crystal & case & functional & remark & quadrupole coupling C_Q of ¹⁷O [MHz] \\
\hline
low-density a-InGaZnO$_{4}$ model with ρ = 5.53 g·cm⁻³ & O atom (bonded to 2 In, 1 Ga and 1 Zn; 3.49 Å from the defect) at interstitial H (charge +1; as a hydroxyl; nearest metals In at 2.5 Å, Zn at 2.6 Å, Zn at 2.8 Å, Ga at 2.9 Å and Zn at 3.2 Å) & LAK on r2SCAN geometries & such values missed their lab check; a learned potential made the glass & -2.10 \\